Simulation summary

Sc-Zr-Ti-Co compound Sc2ZrTiCo4 in No. 123, biaxial ε∥ = +2.4%, (100) plane by MACE-MPA-0 (machine-learned potential) -> energy relative to the unstrained structure 9.710 meV/atom, average in-plane normal stress (+ tensile, − compressive) 4.178 GPa
SrSbS4 in No. 2, +3% (001) biaxial strain, out-of-plane dimension fixed by PBEsol -> energy relative to the unstrained structure 7.124 meV/atom, average in-plane normal stress (+ tensile, − compressive) 1.359 GPa